DFT results

MgGeSe3, ultrathin sheet, fixed CdGeSe3 cell by PBEsol+D3(BJ) => D(E) averaged from about 0.2 eV below to about 0.2 eV above EF 0.423 states/eV per atom
AuO4I (space group I-42m, tetragonal) by r2SCAN+rVV10 => D(E) averaged from about 0.2 eV below to about 0.2 eV above EF 0.194 states/eV per atom